According to r2SCAN+rVV10, the reaction HBpin → C6H12BO2* + H* (by C-H scission, with the H going to the surface's N; HBpin = pinacolborane) on TiN(100) (clean surface) (A = 1.16 nm² per cell) has a H-N distance at the transition state (a bond that the reaction forms) of 1.23 Å, a C-H distance at the transition state (a bond that the reaction breaks) of 1.61 Å and a lower bound on the transition state's imaginary frequency of 1109 cm-1.

According to r2SCAN+rVV10, the reaction O-Mo(NtBu)2(NMe2)* + H → O-Mo(NtBu)2* + HNMe2 (ligand's removal by a hydrogen atom; following O-H* + Mo(NtBu)2(NMe2)2 → O-Mo(NtBu)2(NMe2)* + HNMe2; the grafted Mo is bonded to one O of the surface) on SiO2(101) surface (α-cristobalite) bearing 4.9 OH/nm² as single silanols (A = 1.63 nm² per surface cell) has a H-N distance at the transition state (a bond that the reaction forms) of 1.46 Å, a Mo-N distance at the transition state (a bond that the reaction breaks) of 2.16 Å and a lower bound on the transition state's imaginary frequency of 1244 cm-1.

At the r2SCAN+rVV10 level, the reaction N-H* + SiMe3(NMe2) → N-SiMe3* + HNMe2 (SiMe3(NMe2) = (dimethylamino)trimethylsilane) on Si(100)-(2×1):NH2,H (one pair per dimer, NH2 confined to one side of the dimer row) (A = 1.18 nm² per cell) shows a H-N distance at the transition state (a bond that the reaction forms) of 1.08 Å, a Si-N distance at the transition state (a bond that the reaction forms) of 2.42 Å, a N-H distance at the transition state (a bond that the reaction breaks) of 1.65 Å, a Si-N distance at the transition state (a bond that the reaction breaks) of 1.89 Å, a lower bound on the transition state's imaginary frequency of 160 cm-1 and a zero-point correction to the transition-state energy (relative to the separated reactants) of 0.05 eV.

According to r2SCAN+rVV10, the reaction O-H* + O-SiH2(NEt2)* → (O)2SiH2* + HNEt2 (later ligand exchange; following O-H* + SiH2(NEt2)2 → O-SiH2(NEt2)* + HNEt2; the grafted Si is bonded to one O of the surface) on α-Al2O3(0001), hydroxylated, 15.3 bridging OH groups/nm² (A = 1.37 nm² per surface cell) has a H-N distance at the transition state (a bond that the reaction forms) of 1.50 Å, a Si-O distance at the transition state (a bond that the reaction forms) of 2.00 Å, a O-H distance at the transition state (a bond that the reaction breaks) of 1.10 Å, a Si-N distance at the transition state (a bond that the reaction breaks) of 1.91 Å and a lower bound on the transition state's imaginary frequency of 226 cm-1.

According to r2SCAN+rVV10, the reaction O-H* + Hf(NMe2)4 → O-Hf(NMe2)3* + HNMe2 (Hf(NMe2)4 = tetrakis(dimethylamido)hafnium) on (0001) surface of β-Si3N4 with 6.0 OH and 6.0 NH groups per square nanometre (A = 1.50 nm² per cell) (remark: the slab has a lower form) has a H-N distance at the transition state (a bond that the reaction forms) of 1.34 Å, a Hf-O distance at the transition state (a bond that the reaction forms) of 3.83 Å, a O-H distance at the transition state (a bond that the reaction breaks) of 1.16 Å, a Hf-N distance at the transition state (a bond that the reaction breaks) of 2.14 Å, a lower bound on the transition state's imaginary frequency of 359 cm-1 and a zero-point correction to the transition-state energy (relative to the separated reactants) of -0.04 eV.

At the r2SCAN+rVV10 level, the reaction O-H* + Ta(NMe2)5 → O-Ta(NMe2)4* + HNMe2 (first ligand exchange) on amorphous HfO2 with 6.7 OH groups per square nanometer (A = 1.19 nm² per surface cell) (remark: one patch of a glass that a learned potential made) shows a H-N distance at the transition state (a bond that the reaction forms) of 1.37 Å, a Ta-O distance at the transition state (a bond that the reaction forms) of 2.19 Å, a O-H distance at the transition state (a bond that the reaction breaks) of 1.13 Å, a Ta-N distance at the transition state (a bond that the reaction breaks) of 2.26 Å and a lower bound on the transition state's imaginary frequency of 335 cm-1.

According to r2SCAN+rVV10, the reaction O-H* + SiMe3(NMe2) → O-SiMe3* + HNMe2 (first ligand exchange) on hydroxylated m-ZrO2(001) with 7.5 bridging OH groups per nm² (A = 1.07 nm² per surface cell) has a H-N distance at the transition state (a bond that the reaction forms) of 1.05 Å, a Si-O distance at the transition state (a bond that the reaction forms) of 2.11 Å, a O-H distance at the transition state (a bond that the reaction breaks) of 2.13 Å, a Si-N distance at the transition state (a bond that the reaction breaks) of 1.90 Å and a lower bound on the transition state's imaginary frequency of 90 cm-1.

At the r2SCAN+rVV10 level, the reaction C6H6N* + NH3 → aniline + NH2* at a full inhibitor layer of aniline (bound by aniline → C6H6N* + ½ H2; 5.4 per nm²) on bare Cu(111) surface (A = 1.48 nm² per cell) (remark: the reference surface relaxed to a lower form) shows a H-N distance at the transition state (a bond that the reaction forms) of 1.35 Å, a N-H distance at the transition state (a bond that the reaction breaks) of 1.24 Å, a N-Cu distance at the transition state (a bond that the reaction breaks, shorter of two) of 2.83 Å, a N-Cu distance at the transition state (a bond that the reaction breaks, longer of two) of 2.89 Å, a lower bound on the transition state's imaginary frequency of 1065 cm-1 and a zero-point correction to the transition-state energy (relative to the separated reactants) of -0.04 eV.

At the r2SCAN+rVV10 level, the reaction O-H* + Sn(NMe2)4 → O-Sn(NMe2)3* + HNMe2 (first ligand exchange) on hydroxylated rutile SnO2 (110) surface with terminal and bridging OH densities of 4.7 and 4.7 nm⁻² respectively (A = 1.29 nm² per surface cell) (remark: sensitive to the slab's thickness) shows a H-N distance at the transition state (a bond that the reaction forms) of 1.65 Å, a Sn-O distance at the transition state (a bond that the reaction forms) of 3.50 Å, a O-H distance at the transition state (a bond that the reaction breaks) of 1.02 Å, a Sn-N distance at the transition state (a bond that the reaction breaks) of 2.08 Å and a lower bound on the transition state's imaginary frequency of 620 cm-1.

According to r2SCAN+rVV10, the reaction O-H* + O-Sn(NMe2)3* → (O)2Sn(NMe2)2* + HNMe2 (later ligand exchange; following O-H* + Sn(NMe2)4 → O-Sn(NMe2)3* + HNMe2; the grafted Sn is bonded to one O and one OH of the surface) on hydroxylated wurtzite ZnO(0001), with 5.6 bridging OH per nm² (1.08 nm² cell) (remark: the polar slab has an unscreened field) has a H-N distance at the transition state (a bond that the reaction forms) of 1.32 Å, a O-H distance at the transition state (a bond that the reaction breaks) of 1.21 Å, a Zn-N distance at the transition state (a bond that the reaction breaks) of 4.11 Å, a Sn-N distance at the transition state (a bond that the reaction breaks) of 2.24 Å and a lower bound on the transition state's imaginary frequency of 1117 cm-1.

At the r2SCAN+rVV10 level, the reaction C6H6N* + H2 → aniline + H* at a full inhibitor layer of aniline (bound by aniline → C6H6N* + ½ H2; 1.9 per nm²) on bare Ru(0001) surface (A = 1.57 nm² per cell) shows a H-N distance at the transition state (a bond that the reaction forms) of 1.43 Å, a H-H distance at the transition state (a bond that the reaction breaks) of 1.03 Å, a N-Ru distance at the transition state (a bond that the reaction breaks) of 2.20 Å, a C-Ru distance at the transition state (a bond that the reaction breaks, shortest of 7) of 2.15 Å, a C-Ru distance at the transition state (a bond that the reaction breaks, longest of 7) of 2.69 Å and a lower bound on the transition state's imaginary frequency of 1221 cm-1.

According to r2SCAN+rVV10, the reaction AcOH → C2H3O2* + H* (AcOH = acetic acid) on AlN(0001) with 3/4 ML NH2 and 1/4 ML NH3 on the top-layer Al atoms (A = 1.00 nm² per cell) (remark: the polar slab has an unscreened field) has a H-N distance at the transition state (a bond that the reaction forms) of 1.44 Å, a O-H distance at the transition state (a bond that the reaction breaks) of 1.11 Å, a lower bound on the transition state's imaginary frequency of 108 cm-1 and a zero-point correction to the transition-state energy (relative to the separated reactants) of -0.02 eV.